First-principles data

crystal; symmetry; experimental value; theory; remark; energy of formation [eV/atom]
In2PSb; I-42d; -; PET-OMat-S (machine-learned potential); -; -0.15
In3AlSb4 (indium aluminum antimonide); Amm2; -; r2SCAN+D3(BJ)-ATM; -; -0.21
intermetallic ReAlPb; I4mm; -; PET-OMat-S (machine-learned potential); -; 0.39
Ta8Co2SiGe; P422; -; DFT-PBEsol; -; -0.40
intermetallic MoRuAl; I4mm; -; RPA@r2SCAN; -; -0.37
Al5As2Bi3; R3m; -; PET-OMat-S (machine-learned potential); -; -0.06
Mg4SO3; Amm2; -; DFT-PBEsol; -; -2.21
MgLa2HfO6 (magnesium lanthanum hafnium oxide); R-3; -; DFT-HSE06; doubtful: it includes the strain energy of another functional's geometry; -3.43
ferroelectric orthorhombic hafnia; -; HfO2 (monoclinic, P21/c): formation enthalpy = -1144.7 kJ/mol (298 K); MACE-MPA-0 (machine-learned potential); -; -3.71
Ag2Sb (silver antimonide); C2/c; -; DFT (LDA); doubtful: it includes the strain energy of another functional's geometry; 0.10
intermetallic Ca3Ag; P-6m2; -; BEEF-vdW; -; -0.10
intermetallic TaNbMn; Imma; -; DFT-HSE06; doubtful; 0.27
Rb2Mg2SbBi; P4mm; -; PET-OMat-S (machine-learned potential); -; -0.51
InGa5Sb4As2; P1; -; WC; doubtful: it includes the strain energy of another functional's geometry; -0.16
InAlB2Sb2P2; Pmm2; -; DFT-r2SCAN; -; 0.11
Al6BP7; R3m; -; DFT-PBEsol; -; -0.43